## TiCu3 [Pmmn], (100) surface, 6.4 Å film
EAM (force field) results
γ_surf: 1.55 J/m^2